DFT-HSE06 predicts that oxygen interstitial close to the amorphous ZrO2/amorphous Al2O3 interface (4.9 Å deep in the a-Al2O3 layer measured from interface 1, with bonds to 2 Al and 1 O when charged +2, and to 4 Al when charged -2) (remark: one site in one model; a metastable level; includes a wider rearrangement of the stack; not converged with the cell's size; this method missed its lab check) has a transition level above valence band of amorphous ZrO2 (0/-1) of 2.25 eV, a transition level below conduction band of amorphous ZrO2 (0/-1) of 2.81 eV, a transition level above valence band of amorphous Al2O3 (0/-1) of 2.14 eV, a transition level below conduction band of amorphous Al2O3 (0/-1) of 3.30 eV, a transition level above valence band of amorphous ZrO2 (-1/-2) of 1.68 eV and a transition level below conduction band of amorphous ZrO2 (-1/-2) of 3.38 eV.
DFT-r2SCAN gives interstitial O near the interface of amorphous ZrO2 on amorphous SiO2 (0.8 Å into the amorphous ZrO2 from interface 1, bonded to 2 O at charge +2, bonded to 3 Zr at charge -2) (remark: one site in one model; a metastable level in HSE06; the defect moves or rebonds away from this site; its depth differs with its charge; the same calculation in HSE06 missed its lab check) a transition level above valence band of amorphous ZrO2 (+1/0) of 0.44 eV.